Simulation summary

When gold substituting for aluminum (Au$_{\mathrm{Al}}$) in wurtzite AlN (charge -1, spin 1/2, about C3v symmetry, nucleus: N with 4 Al at 1.88 to 1.91 Å, 4.78 Å from the atom with the most spin, mean of 3 alike) is calculated with HSE06, the isotropic ¹⁴N hyperfine coupling a is 2.39 MHz, the axial ¹⁴N hyperfine coupling b (A∥ = a + 2b) is 0.81 MHz, the quadrupole coupling eQVzz/h of ¹⁴N is -0.14 MHz, the field-gradient asymmetry η is 0.69, the net spin on the atom (in its Voronoi cell) is 0.014 electrons and the net s spin on the atom (in its PAW sphere) is 0.001 electrons.